| compound | symmetry | system | theory | result |
|---|---|---|---|---|
| Cr2La3N6 | I4/mmm | double counting: following, bands: pbesol, kelvin: 600 | PBEsol+DMFT at 600 K, paramagnetic | paramagnet's gap by DMFT 0.0 eV; mass enhancement by DMFT 1.50; electronic heat capacity coefficient γ by DMFT, per formula unit 23.9 mJ/(mol K²); paramagnet's largest lasting local moment along one axis by DMFT 0.64 μB; largest instantaneous local moment along one axis by DMFT 1.94 μB |
| α-CsHF2 | I4/mcm | - | AFQMC on cohesion (against r2SCAN) | correction by AFQMC to the cohesive energy 0.01 eV per atom |